DFT results

We ran DFT (PBEsol) on trigonal CoAlTeSe (P3m1, trigonal) and found that its formation energy is -0.10 eV per atom.